Simulation summary

r2SCAN predicts that Mg3Al [Pm-3m] has a G-modulus of 29 GPa and a tensile modulus of 73 GPa. r2SCAN gives SnGeS4 [I-4] a G-modulus of 12 GPa and a tensile modulus of 29 GPa.